Ga6PSb5 (C2) / PET-OMat-S (machine-learned potential) / bulk modulus: 48 GPa
TaPd2 (0 1 0) surface (Immm), film thickness 3.8 Å / rev-vdW-DF2 / work function: 5.18 eV
ZrV4Mo (F-43m), neutral Mo vacancy, 24-atom cell, from the pure elements / revTPSS (remark: doubtful: it includes the strain energy of another functional's geometry) / formation energy: 5.18 eV
GaSi3Sn4Bi4 (Cm) / DFT (PBEsol) / bulk modulus: 47 GPa
Pt2PdTe6, (11-20)-cut slab, ~10 Å thick ({10-10} of the parent hexagonal lattice), outermost Te replaced by Se / DFT (PBEsol) / work function: 5.30 eV
IrW3O8 (Immm) / OFR2 (remark: doubtful: it includes the strain energy of another functional's geometry) / energy of mixing from IrO2 and WO2 in the P42/mnm structure: 15.51 meV/atom
ReSTe (I-4m2) / hybrid DFT (HSE06) / calculated widest gap near the Fermi level: 0.545 eV / calculated gap between filled and empty levels: 0.545 eV
Pd7BiAs2 (Fmmm), point defect Au_{Pd} (4-fold site), site fraction 1/21 / DFT (r2SCAN) / density of states within about 0.4 eV of the Fermi level: 0.455 states/eV per atom
InGaS3 (P61), point defect Zn_{Ga}, site fraction 1/6 / DFT (PBEsol) / substitution energy: 1.45 eV
ZrMoN2 (0 1 0) surface (Pnma), film thickness 7.6 Å / vdW-DF3-opt2 / density of states within about 0.2 eV of the Fermi level: 0.444 states/eV per atom
V2Ti2O7 (C2/m), (010) surface, 8.6 Å film / hybrid DFT (HSE06) / largest spin moment on one atom: 1.663 μB
MgSc2In (Cmcm), Zn substituting for In, 1 in 12 / DFT (LDA) (remark: doubtful: it includes the strain energy of another functional's geometry) / substitution energy: 0.71 eV
NaSO4 (0 0 1) surface (P-1), film thickness 5.8 Å / DFT (LDA) (remark: doubtful: it includes the strain energy of another functional's geometry) / surface energy: 0.35 J/m²
Mn2FeCo (Pmm2), point defect Cu_{Mn} (next to 2 Co, 4 Fe and 6 Mn), site fraction 1/16 / DFT (PBEsol) (remark: doubtful) / density of states within about 0.4 eV of the Fermi level: 1.212 states/eV per atom / spin polarisation near the Fermi level: 2.68 % / net spin moment of the cell: 1.211 μB / largest spin moment on one atom: 0.976 μB
BaSr3Bi2S (I4mm) / DFT (PBEsol) / electron effective mass: 0.07 electron masses
YPt2In, (010)-cut slab, film thickness ~9 Å, plane indexed on the ordered lattice / v2-sregTM / density of states within about 0.2 eV of the Fermi level: 0.449 states/eV per atom
Mg2Zn4Se4TeS (Cm) / vdW-DF2 (remark: doubtful: it includes the strain energy of another functional's geometry) / energy of mixing from MgZn2Se2Te and MgZn2Se2S in the Imm2 structure: 9.356 meV/atom
WRu4Al3 (I4/mmm), point defect Ga_{Al} (site 1 of 2), site fraction 1/12 / r2SCAN+SOC / density of states within about 0.4 eV of the Fermi level: 0.342 states/eV per atom
Pb2CdS2Se (0 1 0) surface (P1), film thickness 4.2 Å / DFT (r2SCAN) / ionization energy: 5.29 eV
Ni3PtSi4Ge4 (I4/mmm) / DFT (r2SCAN) / formation energy: -0.25 eV per atom
rock-salt InP, point defect Sc_{In}, site fraction 1/16 / DFT (PBEsol) / substitution energy: -2.28 eV
HfN (P63/mmc), neutral Hf vacancy, 36-atom cell, Hf-rich / DFT (r2SCAN) / formation energy: 3.56 eV
MnFe3 (P63/mmc) / MEAM (force field) / bulk modulus: 160 GPa
RuCoNi2Al4 (P4/mmm), neutral Ni-on-Co antisite, 32-atom cell / GAM / density of states within about 0.4 eV of the Fermi level: 0.412 states/eV per atom / spin polarisation near the Fermi level: -5.49 % / net spin moment of the cell: 2.26 μB / largest spin moment on one atom: 0.821 μB